DFT results

With r2SCAN+rVV10//rev-vdW-DF2, we obtain for the surface reaction AlHI₂_ads → AlI₂_ads + H_ads on single-crystal Cu(111) (remark: the same calculation in rev-vdW-DF2 missed its lab check) a barrier height from the adsorbed reactant to the transition state of 0.31 eV and an Ea,app (from the gas-phase reactant) of -2.44 eV. With RPBE//rev-vdW-DF2, we obtain for cleavage of hydrogen from surface-bound CH₃C(CH₂)NH₂, with CH₂C(CH₂)NH₂ and H both staying adsorbed, on CoSi₂(111) terminated by silicon a barrier height from the adsorbed reactant to the transition state of 0.92 eV and an Ea,app (from the gas-phase reactant) of 0.56 eV. With r2SCAN+rVV10//rev-vdW-DF2, we obtain for the carbon-depositing step CHC* → CH* + C* on mixed aluminum/iridium-terminated IrAl(110) (remark: the same calculation in rev-vdW-DF2 missed its lab check) a barrier height from the adsorbed reactant to the transition state of 2.21 eV. Calculations on the reaction AlH2(N(CH3)3)* → AlH(N(CH3)3)* + H* on Co(0001) with r2SCAN+rVV10//rev-vdW-DF2 (remark: the same calculation in rev-vdW-DF2 missed its lab check) yield a barrier height from the adsorbed reactant to the transition state of 0.08 eV. Calculations on the elementary step CH₃OH* → CH₃* + OH* on Mo(110) at an F precoverage of 7.1 nm⁻² (in-plane cell area 1.12 nm²) with rev-vdW-DF2 (remark: this method missed its lab check on clean surfaces' barriers; the barrier may be too high, as the path starts above the reactants' lowest state; the layer rearranges into a higher form than its reference, and a lower one may exist) yield a barrier height from the adsorbed reactant to the transition state of 1.35 eV, an Ea,app (from the gas-phase reactant) of 0.43 eV and a ΔETS relative to the clean surface (gas-phase reference for both) of 0.24 eV. Calculations on the reaction SiH2SiH2* → 2 SiH2* on Ni-terminated δ-Ni2Si(100) (axes b < a < c) with RPBE//rev-vdW-DF2 yield a barrier height from the adsorbed reactant to the transition state of 0.58 eV. With RPBE//rev-vdW-DF2, we obtain for CH₃C(O)CHCCH₂* ⟶ CH₃CCHCCH₂* + O* at the Si-terminated (011) facet of PtSi (lattice constants b < a < c) a barrier height from the adsorbed reactant to the transition state of 1.56 eV and an Ea,app (from the gas-phase reactant) of -0.71 eV. Calculations on the conversion of Ta(NH)F₃* to Ta(HF)NF₂* on N-terminated ε-TaN(101̄1) with RPBE//rev-vdW-DF2 (remark: a lower path, on which other bonds change too, may exist; the barrier may be too low, as DFT didn't follow the whole path; a much lower path may exist) yield a barrier height from the adsorbed reactant to the transition state of 2.46 eV.